Simulation summary

When a neutral Co antisite on the Hf site (Co_Hf) (8-fold site) in Co2Hf3Rh (space group P4/mmm) (24-atom cell) is calculated with GGA-PBEsol, the near-Fermi-level density of states (DOS, window half-width ≈ 0.4 eV) is 0.892 states/eV per atom, the spin polarisation in the vicinity of the Fermi level is 5.12 %, the total spin magnetic moment of the cell is 2.137 μ_B and the largest single-site spin moment (m_max) is 1.245 μ_B. We ran r²SCAN on Cr2GeMnS6 (space group R3) and found that its cell length a is 6.129 angstrom and its unit-cell parameter c is 16.57 angstrom. We ran HSE on AlS2Sn (space group R-3m) and found that its near-Fermi-level density of states (DOS, window half-width ≈ 0.4 eV) is 0.151 states/eV per atom. We ran HSE on a (100)-oriented BaCaCuO3 surface (space group C2/m) (6.2 Å film) (remark: doubtful) and found that its vacuum work function is 1.90 eV.